Computed values

## tetragonal Co3Zn(110) (P4/mmm), 7.1 Å thick film
DFT-LDA results
density of states N(E) averaged over approximately E_F ± 0.2 eV: 1.340 states/eV per atom
spin polarisation near the Fermi level: -70.39 %
max. atomic spin moment m_s: 1.754 μB

## rhombohedral BaFe2B2O7 (R32), S replacing O (2-fold site), 1-in-28 replacement
HISS results
remark: not the ground state
calculated widest band gap in the vicinity of the Fermi level: 3.606 eV
calculated gap between the highest occupied and lowest unoccupied levels: 3.606 eV
total spin magnetic moment of the cell: 40 μB
max. atomic spin moment m_s: 4.053 μB

## tetragonal Fe2Al(101) (I4/mmm), 13.6 Å thick film
HSE06 hybrid DFT results
net magnetic moment μ: 1.83 μB per atom

## Fe4PtPd3 (Cmmm), neutral Pd vacancy (site 1 of 3), 32-atom cell
DFT (PBEsol) results
density of states N(E) averaged over approximately E_F ± 0.4 eV: 0.792 states/eV per atom
spin polarisation near the Fermi level: -54.85 %
total spin magnetic moment of the cell: 51.93 μB
max. atomic spin moment m_s: 2.964 μB

## CsCl-type YIn, Zr replacing Y, 1-in-16 replacement
HSE06 hybrid DFT results
remark: doubtful: it includes the strain energy of another functional's geometry
substitution energy E_sub: 1.05 eV

## orthorhombic Mg3ZnO4 (Imm2)
r2SCAN meta-GGA results
calculated widest band gap in the vicinity of the Fermi level: 3.108 eV
calculated gap between the highest occupied and lowest unoccupied levels: 3.108 eV

## monoclinic ScBiGa4Al2N8 (Pm)
MACE-MPA-0 (machine-learned potential) results
E_f: -0.66 eV/atom

## Hf2RuRh (Fm-3m), Ag substituting for Rh, 1 in 8
AM05 results
remark: doubtful: it includes the strain energy of another functional's geometry
substitution energy E_sub: 1.93 eV